Compound; Case; Functional; Remark; QCC C_Q for Zn-67 [MHz]; Quadrupolar asymmetry
amorphous InGaZnO4 generated with a cooling rate of 270 K/ps; "Zn atom (bonded to 5 O; to 4 O without the defect; 2.39 Å from the defect) at interstitial H (charge +1; as a hydroxyl; nearest metals Zn at 2.3 Å, Zn at 2.4 Å, Ga at 2.5 Å, Ga at 2.8 Å and In at 3.2 Å)"; r2SCAN; "such values missed their lab check; a learned potential made the glass"; -16.4; 0.84